First-principles data

According to a learned potential, on slabs that it relaxed and DFT didn't, K2Ni4CuSn3 (space group I4/mmm, no. 139) has an area-weighted surface energy of the Wulff shape (MLIP-relaxed slabs, no DFT relaxation) of 0.35 J m⁻², a fractional contribution of the dominant facet family to the Wulff surface area, using MLFF-relaxed rather than DFT-relaxed slabs of 69 %, a flatness of the Wulff construction from slabs optimized with a machine-learned interatomic potential and not with DFT of 4.24, a Wulff shape elongation (MLIP-relaxed slabs, no DFT relaxation) of 1 and an ECS sphericity from MLFF-relaxed slabs without DFT relaxation of 0.66.

At the a learned potential, on slabs that it relaxed and DFT didn't level, Na3Mo3Sb2As (space group P21/m) shows an area-weighted surface energy of the Wulff shape (MLIP-relaxed slabs, no DFT relaxation) of 0.58 J m⁻², a fractional contribution of the dominant facet family to the Wulff surface area, using MLFF-relaxed rather than DFT-relaxed slabs of 36 %, a flatness of the Wulff construction from slabs optimized with a machine-learned interatomic potential and not with DFT of 1.23, a Wulff shape elongation (MLIP-relaxed slabs, no DFT relaxation) of 2.05 and an ECS sphericity from MLFF-relaxed slabs without DFT relaxation of 0.83.